According to rev-vdW-DF2, Se_Te point defect in suspended monolayer 2H-MoTe2 (remark: a lower bound, as the guest's own compounds aren't counted; not checked against measurements) has a neutral defect formation energy under Mo-rich conditions, with μ_Se referenced to solid Se of -0.87 eV and a neutral defect formation energy under Te-rich conditions, with μ_Se referenced to solid Se of -0.60 eV.